DFT results

Formula; Space group; System; Theory; Frequency below which heat is carried (50%) [cm-1]; Frequency below which heat is carried (90%) [cm-1]
MnAlSi (manganese aluminum silicide); Pnma, no. 62; absolute temperature 600 K; r2SCAN; 162; 325
MgZnMnO4 (magnesium zinc manganese oxide); Imma, no. 74; absolute temperature 600 K; r²SCAN+U; 81; 280
ordered Hg0.5Zn0.5Se; Pna21, no. 33; absolute temperature 300 K; r²SCAN+rVV10; 24; 96
LuBiO3 (lutetium bismuth oxide); Pnma, no. 62; absolute temperature 300 K; r2SCAN; 47; 145
Zr-Rh-Bi compound ZrRhBi; F-43m, no. 216; absolute temperature 600 K; r2SCAN; 54; 98
RhSbS3; Pnma, no. 62; absolute temperature 600 K; r2SCAN; 70; 166
HoTaO4; P2/c; at 600 K; r2SCAN; 68; 395
tetragonal platinum(II) sulfide; -; absolute temperature 300 K; r2SCAN; 70; 137
Li4Sr3Ge2N6; C2/m, no. 12; absolute temperature 300 K; r2SCAN; 67; 262
BaLa2Ta2N6; I4/mmm; at 300 K; r2SCAN; 78; 405
TlAs2O6; P-31m, no. 162; absolute temperature 600 K; r2SCAN; 134; 363
Ag2Cr2SbS6; C2/m; at 600 K; r2SCAN; 72; 162
Ga4Sb3As; P-43m; at 600 K; r²SCAN+rVV10; 41; 94
Ag2CdP2S6; C2/c, no. 15; absolute temperature 300 K; r²SCAN+rVV10; 30; 82
CaAsP; C2, no. 5; absolute temperature 600 K; r2SCAN; 60; 125
ordered In0.875Al0.125As; F-43m, no. 216; absolute temperature 300 K; r²SCAN+rVV10; 33; 70